DFT results

[HSE06+D3(BJ)] monoclinic Sn3TaS8 (space group P2/m): density of states within about 0.4 eV of the Fermi level = 0.147 states/eV per atom